alpha-Al2O3 (R-3c), fluorine-fluorine pair (F_O–F_O), charge -2, atom: F with 3 Al at 1.78 to 2.16 Å, 1 F at 2.13 Å and 1 O at 2.27 Å, part of the defect by PBEsol ΔSCF on r²SCAN geometries (remark: such values missed their lab check, which had only other elements) → F 1s core-level binding energy shift relative to substitutional F on the O site in charge state +1 -3.38 eV